Computed values

r²SCAN predicts that Mg36Ir17Ag in P4/mmm has a net magnetization of 0.0 μ_B/atom.
r2SCAN+U gives Li4CrTiO6 in C2 (remark: the magnetic order is undecided) a net magnetization of 0.2 μ_B/atom.